Ba2RuFeO6 in Fm-3m, Os at the Fe position, 1-in-4 replacement; PBEsol (remark: not the ground state); largest local magnetic moment (spin contribution): 3.509 μB
Pd3Ni in P63/mmc, (0001) surface, 6.6-Å-thick slab; r²SCAN; largest local magnetic moment (spin contribution): 1.217 μB